At the DFT-r2SCAN level, HfTa2Ru3 in Cmmm shows a resistivity times mean free path along worst axis of 13.4 ×10⁻¹⁶ Ω m² and a spin polarisation of current of 16 %.

According to DFT-r2SCAN, Y2RhIr3 in R-3m has a resistivity times mean free path along worst axis of 24.0 ×10⁻¹⁶ Ω m².

According to DFT-r2SCAN, CaPd2B in P6_222 has a resistivity times mean free path along worst axis of 20.6 ×10⁻¹⁶ Ω m².

According to DFT-r2SCAN, Rh4InAs3 in Imm2 has a resistivity times mean free path along worst axis of 42.9 ×10⁻¹⁶ Ω m².

According to DFT-r2SCAN, Mn4Co3Rh in I4/mmm has a resistivity times mean free path along worst axis of 11.7 ×10⁻¹⁶ Ω m² and a spin polarisation of current of 61 %.

At the DFT-r2SCAN level, Ta2NbSb in P4_2/mmc shows a resistivity times mean free path along worst axis of 32.6 ×10⁻¹⁶ Ω m².

At the DFT-r2SCAN level, CaPdAl3 in I4mm shows a resistivity times mean free path along worst axis of 12.4 ×10⁻¹⁶ Ω m².

According to DFT-r2SCAN, Sr2ScPt4Al3 in P-4m2 has a resistivity times mean free path along worst axis of 45.2 ×10⁻¹⁶ Ω m².

According to r²SCAN+rVV10, BaSrRhCu in R3m has a resistivity times mean free path along worst axis of 54.5 ×10⁻¹⁶ Ω m².

At the DFT-r2SCAN level, rutile ruthenium(IV) oxide shows a resistivity times mean free path along worst axis of 20.5 ×10⁻¹⁶ Ω m².

At the DFT-r2SCAN level, PdSnTe in Pbca shows a resistivity times mean free path along worst axis of 128 ×10⁻¹⁶ Ω m².

According to DFT-r2SCAN, CaRh2GaGe in I4mm has a resistivity times mean free path along worst axis of 17.5 ×10⁻¹⁶ Ω m².